{"compound": "Zr2Au4Ga3", "space_group": "#12", "method": "PET-MAD-S 1.6 (machine-learned potential)", "atomic volume [Å3/atom]": 18}
{"compound": "LaMnSi2", "space_group": "#63", "method": "HSE06", "remark": "doubtful", "bulk elastic modulus [GPa]": 86}
{"compound": "ScNiO3", "space_group": "R-3c", "method": "r2SCAN", "D_calc [g/cm^3]": 5.207, "mean NN distance [Å]": 1.938, "length of lattice vector a [Å]": 5.236, "unit cell dimension c [Å]": 12.22, "Sc-site bond length averaged over the 9 nearest neighbours [Å]": 2.414}
{"compound": "NiPt2PdSi4", "space_group": "#6", "method": "LDA", "remark": "doubtful: the average over energy may be far from the value at the Fermi level itself, and can even change the other way", "mean density of states in a window of roughly ±0.2 eV centred on EF [states/eV per atom]": 0.273}
{"compound": "YRuIr", "space_group": "#74", "method": "r2SCAN", "distance from ruthenium to the furthest atom in its first coordination sphere [Å]": 2.673}
{"compound": "Sc2LiCu2", "space_group": "#139", "method": "MACE-MPA-0 (machine-learned potential)", "bulk elastic modulus [GPa]": 55}
{"compound": "AuInGeS4", "space_group": "#82", "method": "PET-OMAD-S+D3(BJ) (machine-learned potential)", "elastic constant C44 [GPa]": 14.46, "VRH Poisson's ratio": 0.352, "aggregate compressional wave velocity VP [km/s]": 3.320, "speed of sound (shear waves, polycrystal) [km/s]": 1.586, "θD^el [K]": 188.9}
{"compound": "BaNi4InO7", "space_group": "F-43m", "system": "spins up-up-down-down", "method": "WC", "magnetization M [μB/atom]": 0.0}
{"compound": "MgZn2O3", "space_group": "#156", "system": "uniaxially strained by -1.2% along [11-20]", "method": "PBEsol", "remark": "doubtful", "static dielectric constant ε0": 9}
{"compound": "Mo4ReS6Te4", "space_group": "#160", "method": "r2SCAN-L", "remark": "doubtful: it includes the strain energy of another functional's geometry", "E_form [eV/atom]": -0.5}
{"compound": "FePd3Cu", "space_group": "#63", "method": "r2SCAN", "length of lattice vector a [Å]": 3.948, "lattice constant b [Å]": 17.79, "unit cell dimension c [Å]": 3.932, "D_calc [g/cm^3]": 10.55, "mean NN distance [Å]": 2.599}
{"compound": "wurtzite MgS", "system": "wurtzite-type initial configuration", "method": "r2SCAN", "D_calc [g/cm^3]": 2.073, "mean NN distance [Å]": 2.446, "length of lattice vector a [Å]": 4.022, "unit cell dimension c [Å]": 6.446, "minimum distance from Mg to any other atom [Å]": 2.446, "experimental value": "MgS (Fm-3m): density 2.7 g/cm³"}
{"compound": "Sc3Pd2Hg", "space_group": "P4/mmm", "method": "r2SCAN", "remark": "doubtful: the k-mesh, or the interpolation on it, may be too coarse", "length of lattice vector a [Å]": 3.284, "unit cell dimension c [Å]": 10.60}
{"compound": "Mn2IrCo2PdAl2", "space_group": "#47", "method": "PBEsol", "mean density of states in a window of roughly ±0.4 eV centred on EF [states/eV per atom]": 0.429, "near-EF spin polarization [%]": 38.92, "largest local magnetic moment (spin contribution) [μ_B]": 3.242, "energy difference ΔE with respect to the P-4m2 ordered configuration [meV per atom]": 25.44}
{"compound": "NbVRu3Pb2", "space_group": "#160", "method": "PET-OMAD-S (machine-learned potential)", "elastic constant C44 [GPa]": 66.37, "VRH Poisson's ratio": 0.356, "aggregate compressional wave velocity VP [km/s]": 4.696, "speed of sound (shear waves, polycrystal) [km/s]": 2.223, "θD^el [K]": 288.1}
{"compound": "Ni4Cu3Zn", "space_group": "#139", "system": "-2.4% (100) biaxial strain, out-of-plane dimension fixed", "method": "r2SCAN", "remark": "doubtful", "energy difference ΔE with respect to the unstrained lattice [meV per atom]": 19.57}
{"compound": "HfW4Se10", "space_group": "#164", "method": "rev-vdW-DF2", "E_form [eV/atom]": -0.5}
{"compound": "C5H5BrNO4Re", "space_group": "P-1", "system": "at 3 GPa", "method": "HSE06+D3(BJ)", "remark": "without LO-TO splitting", "top zone-centre optical mode [cm⁻¹]": 3411}
{"compound": "BaSrInVO6", "space_group": "#216", "method": "PET-OMat-S (machine-learned potential)", "VRH shear modulus G [GPa]": 67.87, "Young's modulus (Voigt–Reuss–Hill average) [GPa]": 175.6, "elastic constant C11 [GPa]": 245.3, "elastic constant C12 [GPa]": 90.15, "elastic constant C44 [GPa]": 62.08, "VRH Poisson's ratio": 0.294}
{"compound": "Ga2AlN3", "space_group": "C222", "method": "PBEsol", "energy difference ΔE with respect to the C2221 ordered configuration [meV per atom]": 0.514}
{"compound": "Ti6Ga2C", "space_group": "#225", "method": "PBEsol", "D_calc [g/cm^3]": 5.464, "mean NN distance [Å]": 2.249, "length of lattice vector a [Å]": 8.109, "average first-shell bond length around the Ti site [Å]": 2.073}
{"compound": "Ca8InN4", "space_group": "#166", "method": "r2SCAN", "remark": "doubtful: the average over energy may be far from the value at the Fermi level itself, and can even change the other way", "mean density of states in a window of roughly ±0.4 eV centred on EF [states/eV per atom]": 0.374}
{"compound": "FePdPt2Ni4", "space_group": "P-4m2", "method": "PBEsol", "magnetization M [μB/atom]": 0.8}
{"compound": "HgCd2SSe2", "space_group": "Imm2", "method": "PET-OMat-S (machine-learned potential)", "E_form [eV/atom]": -0.5}
{"compound": "Mg3Hg4Se2Te5", "space_group": "#160", "method": "HSE06", "length of lattice vector a [Å]": 4.524, "unit cell dimension c [Å]": 77.08, "D_calc [g/cm^3]": 6.095, "mean NN distance [Å]": 2.737, "shortest bond length from Te to its first coordination sphere [Å]": 2.776, "distance from tellurium to the furthest atom in its first coordination sphere [Å]": 2.843}
{"compound": "α-SrAl2O4", "system": "under biaxial strain of -1.5% in the (100) plane", "method": "PBEsol", "electron band mass [m_e]": 0.41}
{"compound": "In4AlP2Sb3", "space_group": "#5", "system": "+5.4% shear, axes [001] and [010]", "method": "r2SCAN", "electron band mass [m_e]": 0.05}
{"compound": "BaZnSb2", "space_group": "#129", "system": "under biaxial strain of +1.6% in the (001) plane", "method": "r2SCAN", "energy difference ΔE with respect to the unstrained lattice [meV per atom]": 4.148, "avg. in-plane stress (+ = tension) [GPa]": 1.352}
{"compound": "Zn2CdMg4STe6", "space_group": "#8", "method": "PET-MAD-S 1.6 (machine-learned potential)", "VRH shear modulus G [GPa]": 16.66, "Young's modulus (Voigt–Reuss–Hill average) [GPa]": 43.93, "VRH Poisson's ratio": 0.319, "aggregate compressional wave velocity VP [km/s]": 3.769, "speed of sound (shear waves, polycrystal) [km/s]": 1.944, "θD^el [K]": 207.1}
{"compound": "Sr2CrTaO6", "space_group": "#87", "method": "HSE06", "remark": "not the ground state", "onset of the high-absorption region (α ≥ 10/μm) [eV]": 5.637, "reflectivity at 589 nm [%]": 12.44, "refractive index at 589 nm": 2.090, "k (589 nm)": 0.000, "refractive index at 193 nm": 2.554, "k (193 nm)": 0.662}
{"compound": "Si2H2Cl4", "space_group": "#14", "method": "PBEsol+D3(BJ)", "remark": "doubtful", "directionally averaged hole effective mass (harmonic mean) [m_e]": 5.829}
{"compound": "In3CuO", "space_group": "#127", "method": "r2SCAN+D3(BJ)", "atomic volume [Å3/atom]": 19}